{"formula": "3C-AlN", "case": "(001) biaxial strain, ε = +1%", "xc": "optB88-vdW", "energy relative to the unstrained cell [meV/atom]": 1.736, "mean in-plane stress, positive in tension [GPa]": 2.562}
{"formula": "RbTlCuAuI4", "sg": "C2, no. 5", "case": "+0.5% axial strain in the [100] direction", "xc": "GGA-PBEsol", "energy relative to the unstrained cell [meV/atom]": 0.063, "uniaxial stress, positive in tension [GPa]": 0.107}